## tetragonal ErHgIn2 [P4/mmm]
r²SCAN+rVV10 results
remark: 44% if the elements aren't told apart
area fraction of the dominant facet family in the Wulff shape: 37 %

## monoclinic Ni4GeSi3 [P21/m]
DFT-r2SCAN results
remark: 21% if the elements aren't told apart
area fraction of the dominant facet family in the Wulff shape: 15.3 %

## monoclinic Gd2HfN3 [C2/m]
DFT-r2SCAN results
remark: 98% if the elements aren't told apart
area fraction of the dominant facet family in the Wulff shape: 66 %

## orthorhombic Zr4CN3 [Cmmm]
DFT-r2SCAN results
remark: 99% if the elements aren't told apart
area fraction of the dominant facet family in the Wulff shape: 65.4 %

## monoclinic Fe2Ni3 [C2/m]
r²SCAN+rVV10 results
remark: 52% if the elements aren't told apart
area fraction of the dominant facet family in the Wulff shape: 30 %

## monoclinic Ti4CN [P21/c]
DFT-r2SCAN results
remark: 41% if the elements aren't told apart
area fraction of the dominant facet family in the Wulff shape: 20 %

## ScTi4N5 [I4/m]
DFT-r2SCAN results
remark: 100% if the elements aren't told apart
area fraction of the dominant facet family in the Wulff shape: 66 %

## rhombohedral Li6ZnPb [R-3m]
r²SCAN+rVV10 results
remark: 47% if the elements aren't told apart
area fraction of the dominant facet family in the Wulff shape: 38 %